Simulation summary

Compound	Space group	Theory	Remark	Result
rhombohedral MoNbHfS<sub>6</sub>	No. 146	PBEsol+DMFT	not the ground state	largest long-lived d-shell local moment in the paramagnetic state 1.517 μB; largest instantaneous d-electron local moment 2.242 μB
rhombohedral Tl<sub>2</sub>SrSe<sub>2</sub>O<sub>8</sub>	No. 166	HSE06 hybrid DFT	-	electron band mass 1.13 mₑ